Computed values

Compound & Space group & Case & Functional & Remark & Result \\
\hline
orthorhombic Ca1 O3 Re1 & Pnma, orthorhombic & transition: Néel & r2SCAN linear response, Monte Carlo & - & Néel temperature by linear response 805 K \\
monoclinic Cl1 N1 O4 W2 & Pm, monoclinic & - & r2SCAN+D4 & - & volume 15.7 Å³ per atom \\
t-barium tetrafluorostannate & - & - & optB86b-vdW & - & net magnetic moment 0.00 μB per atom \\
monoclinic Al2 Ni1 Sc1 Y1 & C2/m, monoclinic & - & DFT-r2SCAN & - & net magnetic moment 0.00 μB per atom \\
triclinic Br11 Mo1 O2 W2 & P-1, triclinic & - & r2SCAN+rVV10 & the magnetic order is undecided & net magnetic moment 0.00 μB per atom \\
monoclinic Co6 H1 & C2/m, monoclinic & double counting: fixed, kelvin: 600 & PBEsol+DMFT at 600 K with a fixed double counting & - & magnetic ions' share of the states at the poorer edge of the gap by DMFT, taken as 0 if there is no gap or a wide band sets it 0.0 % \\
tetragonal Cs1 P2 Ru2 & I4/mmm, tetragonal & - & DFT-r2SCAN & - & volume 23.0 Å³ per atom \\
simple hexagonal germanium & - & - & DFT-r2SCAN & - & formation energy 0.39 eV per atom \\